Computed values

Within PET-OMat-S (machine-learned potential), Cd2MnS3 in P63mc (on the lattice of Cd2ZnS3) (remark: without LO-TO splitting) is found to have a highest Γ-point phonon frequency of 319 cm^-1.
Within DFT (LDA), L10 FePt in P4/mmm (remark: without LO-TO splitting) is found to have a highest Γ-point phonon frequency of 241 cm^-1.
ZrOHI in R-3m (at 4 GPa) was studied in PET-OMAD-S+D3(BJ) (machine-learned potential) (remark: without LO-TO splitting), where its highest Γ-point phonon frequency equals 1341 cm^-1.
Within MACE-MPA-0 (machine-learned potential), SnAgMg in #194 (remark: without LO-TO splitting) is found to have a highest Γ-point phonon frequency of 221 cm^-1.